First-principles data

crystal & symmetry & case & method & theoretical smallest direct gap [eV] \\
\hline
ordered CdS$_{0.5}$Te$_{0.5}$ & P-4m2, tetragonal & +1.5% biaxial strain parallel to (110) & DFT-LDA & 0.428 \\